Computed values

According to DFT (PBEsol), Mg3Cd3S4Se2 (space group Cm) has an enthalpy of formation of -0.94 eV atom⁻¹.
At the MACE-MPA-0 (machine-learned potential) level, BaSrZr2S6 (space group P-6m2) shows a volume per atom of 25.9 A^3/atom.